CuMnTeO6 in P42nm, No. 102 / r2SCAN+U / net magnetic moment μ: 0.22 Bohr magnetons per atom